Formula, Symmetry, System, Functional, Calculated band gap [eV]
Ge2SnTe3S, Cm, -, HSE06, 0.00
trigonal S₄Se₂Ti₂Zr, "P3m1, no. 156", -0.5% biaxial strain in the (0001) plane, v2-sregTM, 0.00
CaAgTeI, R-3m, -, HSE06+D3, 2.80
monoclinic CLaO, "C2/m, no. 12", -, PBEsol, 2.89